- α-aluminium oxide, Mg_{Al}-H_{i} pair, charge -1, spin 1/2, about C3 symmetry, nucleus: Al with 6 O at 1.83 to 2.02 Å, 3.65 Å from the atom with the most spin, mean of 3 alike: r2SCAN on HSE06 geometries (remark: this charge is never the stable one; the isotropic part lacks core polarization) isotropic ²⁷Al hyperfine coupling a 3.12 MHz, axial ²⁷Al hyperfine coupling b (A∥ = a + 2b) 0.53 MHz
- aluminium nitride, V_{Al}-V_{N} pair, charge +3, spin 3/2, about Cs symmetry, nucleus: Al with 4 N at 1.87 to 1.88 Å, 1.88 Å from the atom with the most spin, mean of 2 alike: PBEsol on HSE06 geometries (remark: a state with opposed spins is lower; the ground state is unsure; the isotropic part lacks core polarization) isotropic ²⁷Al hyperfine coupling a -8.61 MHz, axial ²⁷Al hyperfine coupling b (A∥ = a + 2b) 0.41 MHz